formula & system & method & theoretical electronic band gap [eV] \\
\hline
InGaO2 & sheet & GGA-PBEsol & 0.84 \\